Cs4O5At [I4] was studied in r2SCAN meta-GGA, where its lattice constant a equals 9.094 Å and its lattice constant c equals 6.020 Å.
A neutral zinc vacancy (VZn) (next to 2 S and 2 Se) in CdZn₃S₃Se [Pma2] (supercell size: 32 atoms) was studied in HSE12s, where its computed maximum bandgap in the neighbourhood of the Fermi energy equals 2.124 eV, its computed energy of the lowest unoccupied state relative to the highest occupied state equals 0.000 eV and its largest local magnetic moment (spin contribution) equals 0.386 μ_B.
Within HSE06 hybrid DFT, rhodium incorporated on the iridium sublattice (RhIr) in IrPt [P4/nmm] (1-in-16 replacement) is found to have a substitutional energy of -0.16 eV.
InSbS₄ [P2/m] was studied in GLLB-SC, where its m_e* equals 0.60 m₀.
The (110) surface of RuH [Fm-3m] (8.4 Å film) was studied in DFT-LDA (remark: doubtful: it includes the strain energy of another functional's geometry), where its surface energy equals 2.78 J/m^2.
Within HSE06 hybrid DFT, tin incorporated on the aluminum sublattice (SnAl) in Sc₂ZnAl₂ [P4/mbm] (1-in-16 replacement) is found to have a substitutional energy of -0.14 eV.
A neutral H interstitial in AuCu7Sn8 [P2/m] (32-atom cell) was studied in r2SCAN meta-GGA, where its density of states N(E) averaged over approximately E_F ± 0.4 eV equals 0.310 states/eV per atom.
Within HSE06 hybrid DFT, phosphorus incorporated on the oxygen sublattice (PO) (4-fold site) in CaGeO₃ perovskite [Pnma] (1-in-24 replacement) is found to have a computed maximum bandgap in the neighbourhood of the Fermi energy of 2.196 eV, a computed energy of the lowest unoccupied state relative to the highest occupied state of 2.196 eV, a net μ_spin per cell of 1 μ_B and a largest local magnetic moment (spin contribution) of 0.430 μ_B.
Within DFT (PBEsol), a (112̄0)-oriented Zr₃N₄ surface [R3̄m] (3.4 Å thick film) is found to have an E_vac − E_VBM of 4.22 eV.
Within DFT-LDA, selenium incorporated on the sulfur sublattice (SeS) (site 2 of 8) in ZrTi₂SnS₈ [P3m1] (1-in-24 replacement) (remark: doubtful: it includes the strain energy of another functional's geometry) is found to have a substitutional energy of 0.68 eV.
Within r2SCAN meta-GGA, the (10-10) surface of MgFe2 [P63/mmc] (8.3 Å film) is found to have a vacuum work function of 3.87 eV.
Within DFT (PBEsol), a (010)-oriented MgSn₅Te₆ surface [C2/m] (6.6 Å thick film) (remark: doubtful) is found to have a vacuum work function of 4.46 eV.
Within r2SCAN meta-GGA, platinum incorporated on the silver sublattice (PtAg) in Y₄AgIn [P4/mmm] (1-in-4 replacement) is found to have a lattice constant a of 3.573 Å, a lattice constant c of 13.17 Å, an average bond length at the dopant site (8 nearest neighbors) of 3.040 Å and a relative change in mean atomic volume of -0.672 %.
Within r2SCAN meta-GGA, zinc incorporated on the palladium sublattice (ZnPd) (site 2 of 7) in Pt₃Pd₁₃ [Amm2] (1-in-26 replacement) is found to have a lattice constant a of 7.831 Å, a cell parameter along the b axis of 7.798 Å, a lattice constant c of 7.817 Å, an average bond length at the dopant site (12 nearest neighbors) of 2.730 Å and a relative change in mean atomic volume of -0.349 %.
Ba₃Fe₂PbO₉ [P3̄m1] was studied in PBEsol+SOC, where its net magnetization equals 0.52 μ_B/atom.
La₃Al₂O₇ [I4/mmm] was studied in HSE06 hybrid DFT, where its density of states N(E) averaged over approximately E_F ± 0.4 eV equals 0.137 states/eV per atom.
Within DFT (PBEsol), Fe₃Ni₄Ga [I4/mmm] is found to have a net magnetization of 1.15 μ_B/atom.
Within rVV10, HfTi₃VN₅ [Cm] is found to have a density of states N(E) averaged over approximately E_F ± 0.4 eV of 0.427 states/eV per atom.
Within DFT (PBEsol), Ba₂MgAl₂As₄ [C2/m] is found to have a VRH shear modulus G of 27.94 GPa, an E_VRH of 70.32 GPa, a Poisson's ratio (Voigt–Reuss–Hill average) of 0.258, a longitudinal sound velocity v_l (polycrystalline) of 4.210 km s⁻¹ and a polycrystalline shear wave velocity of 2.404 km s⁻¹.
A 2D sheet of SiSe [Cmc2₁] (2 monolayers) was studied in HSE06+D3 (remark: doubtful), where its computed lowest direct bandgap equals 0.797 eV and its hole effective mass (harmonic mean over directions) equals 0.340 m₀.
Within r2SCAN meta-GGA, a (001)-oriented Rb₄KI₅ surface [I4/mmm] (18.1 Å thick film) is found to have an E_vac − E_VBM of 5.86 eV.
Within r2SCAN meta-GGA, Ba₃VO₅ [I4/mcm] is found to have a largest local magnetic moment (spin contribution) of 0.758 μ_B.
A neutral cobalt self-interstitial (Coᵢ) in Co₉Se₈ [I4/mmm] (34-atom simulation cell, Co-rich chemical potentials) was studied in r2SCAN meta-GGA (remark: doubtful: it includes the strain energy of another functional's geometry), where its formation energy equals 1.25 eV.
Lead incorporated on the nickel sublattice (PbNi) in ZrNi₂Si₂ [I4/mmm] (1-in-10 replacement) was studied in vdW-DF-cx, where its density of states N(E) averaged over approximately E_F ± 0.4 eV equals 0.454 states/eV per atom.